According to hybrid DFT (HSE06), monoclinic Sr<sub>2</sub>TeSeV<sub>4</sub>O<sub>16</sub> [C2/m, monoclinic] (remark: doubtful: it includes the strain energy of another functional's geometry) has an excess enthalpy over a mechanical mixture of C2/m SrTeV<sub>2</sub>O<sub>8</sub> and C2/m SrSeV<sub>2</sub>O<sub>8</sub> of 2.878 meV atom⁻¹.